First-principles data

Within r2SCAN+U, K2NaFeO3 (Cmme) is found to have a valence-band separation Ev1 − Ev2 within the VBM spin channel of 0.00 eV.